## Pb5SnTe6 (C2/m), +2.25% biaxial strain in the (100) plane, other dimensions held
GFN1-xTB (tight binding) results
strain energy E$_{s}$: 18.42 meV/atom
average of the two in-plane principal stresses (tension taken as positive): 4.308 GPa